DFT results

According to revPBE, TiAu2 intermetallic [#139] has an enthalpy of formation of -0.44 eV per atom.